Calculated properties

When Ga1 Nb1 Pt6 (space group No. 123) is calculated with DFT-LDA, the volume is 15 Å³ per atom.
When Bi2 O6 Sn1 Sr1 (space group No. 146) (-2.4% (10-10) biaxial strain) is calculated with HSE06 hybrid DFT, the lattice constant c is 14.89 Å, the density is 7.217 g/cm³, the mean distance to the nearest neighbour is 2.107 Å, the shortest distance from Bi to its first shell of neighbours is 2.084 Å, the longest distance from Bi to its first shell of neighbours is 3.125 Å and the strain normal to the (10-10) plane is 9.970 %.
When Ag3 H1 Se1 (space group No. 221) is calculated with PET-MAD-S 1.6 (machine-learned potential), the shear modulus (Hill average) is 10.10 GPa, the Young's modulus (Hill average) is 29.14 GPa, the elastic constant C11 is 99.52 GPa, the elastic constant C12 is 76.71 GPa, the elastic constant C44 is 9.31 GPa and the Poisson's ratio (Hill average) is 0.442.
When Hf1 Pt2 Sn1 Te8 (space group No. 12) is calculated with r²SCAN+rVV10, the volume is 28 Å³ per atom.
We ran SevenNet-0+D3(BJ) (machine-learned potential) on Na1 O2 Ta1 (space group No. 194) and found that its elastic constant C44 is 96.81 GPa, its Poisson's ratio (Hill average) is 0.300, its longitudinal speed of sound in a polycrystal is 5.564 km/s, its transverse speed of sound in a polycrystal is 2.975 km/s and its elastic Debye temperature is 447.5 K.
We ran PET-OMAD-S (machine-learned potential) on TiNb3S6Se2 (space group R-3m) and found that its elastic constant C44 is 31.96 GPa, its Poisson's ratio (Hill average) is 0.282, its longitudinal speed of sound in a polycrystal is 4.495 km/s, its transverse speed of sound in a polycrystal is 2.477 km/s and its elastic Debye temperature is 307.6 K.
We ran SevenNet-0 (machine-learned potential) on BaMg2Ag4 (space group I4/mmm) and found that its energy of formation is -0.2 eV per atom.
When Fe5 Ta4 V1 (space group No. 123) is calculated with MACE-MPA-0 (machine-learned potential), the bulk modulus is 193 GPa.
When C7H8N4Te (space group P21) (-1% biaxial strain in the (010) plane) is calculated with HSE06+D3, the volume is 11 Å³ per atom.
When C1 Ta1 Ti2 (space group No. 194) (at a pressure of 15 GPa) is calculated with DFT (PBEsol), the volume is 13 Å³ per atom.
We ran r2SCAN meta-GGA on Al6 Ni5 Ru1 (space group No. 65) and found that its volume is 12 Å³ per atom.
When In6 N2 P1 Sb3 (space group No. 8) is calculated with vdW-DF-cx, the density of states within about 0.4 eV of the Fermi level is 0.224 states/eV per atom.
We ran DD-PBE0 on Cd1 Cl1 I1 (space group No. 12) and found that its computed band gap is 4.0 eV.
When Ti8Si2C3N (space group Cm) is calculated with HSE06 hybrid DFT, the computed band gap is 0.0 eV.
We ran r²SCAN+rVV10 on Nb1 Se2 Te4 W2 (space group No. 156) and found that its volume is 25 Å³ per atom.
We ran vdW-DF-C09 on Al1 Co3 Mo1 Ta3 (space group No. 187) and found that its computed band gap is 0.0 eV.
When C1 Cu3 S4 (space group No. 121) (-0.5% strain applied along the [001] axis) is calculated with PET-MAD-S 1.6 (machine-learned potential), the energy relative to the unstrained cell is 0.092 meV/atom and the uniaxial stress, positive in tension is -0.387 GPa.
We ran DFT (PBEsol) on Co1 Cu1 Pt2 (space group No. 123) and found that its lowest optical phonon at the zone centre (negative if imaginary) is 87.50 cm⁻¹.
When a 2D slab of cadmium iodide (CdI2) is calculated with r2SCAN meta-GGA (remark: doubtful), the hole mass (harmonic mean over directions) is 0.732 m_e.
We ran r2SCAN meta-GGA on Mg1 S1 Se2 Zn2 (space group No. 36) (remark: doubtful: it includes the strain energy of another functional's geometry) and found that its energy of formation is -1.1 eV per atom.
When Hf4AlC2Te (space group P-6m2) is calculated with r2SCAN meta-GGA, the density of states within about 0.2 eV of the Fermi level is 0.195 states/eV per atom.
When Cs4Li2PBi (space group Amm2) is calculated with DFT-LDA, the energy of formation is -0.6 eV per atom.
When Ni1 Rh5 (space group No. 164) is calculated with PBEsol+DMFT, the largest lasting moment of a d shell in the paramagnet is 0.285 μB, the largest instantaneous moment of a d shell is 1.315 μB and the mass enhancement of the quasiparticles is 1.405.
When Co5 Ir2 Ru3 (space group No. 156) is calculated with PET-OMat-S (machine-learned potential), the bulk modulus is 239 GPa.
We ran HSE06 hybrid DFT on Au4 Ti1 (space group No. 62) and found that its density of states within about 0.4 eV of the Fermi level is 0.311 states/eV per atom and its energy relative to the I4/m structure is 2.29 meV/atom.
When Cr3 V5 (space group No. 123) (+2% strain applied along the [110] axis) is calculated with DFT (PBEsol), the volume is 12 Å³ per atom.
We ran PBEsol+SOC on Co3 In2 Pd2 (space group No. 12) and found that its net moment is 0.6 μB per atom.
We ran r²SCAN+rVV10 on Hf1 S7 Se3 Sn4 (space group No. 156) and found that its mean electron mass is 0.46 electron masses.
When V4TiC5 (space group R-3m) is calculated with PET-OMat-S (machine-learned potential), the bulk modulus is 288 GPa.
When Co2 Hg1 Rh1 Sc4 (space group No. 166) (+1.2% (0001) biaxial strain) is calculated with MACE-MPA-0 (machine-learned potential), the volume is 17 Å³ per atom.
We ran DFT-LDA on Ga1 Ni2 Ti1 (space group No. 123) (+0.8% (001) biaxial strain) and found that its density of states within about 0.2 eV of the Fermi level is 0.832 states/eV per atom and its mean Fermi velocity is 2.471 10⁵ m/s.
We ran HSE06 hybrid DFT on Ga2 Ir1 Mn2 Ni3 (space group No. 115) and found that its net moment is 1.1 μB per atom.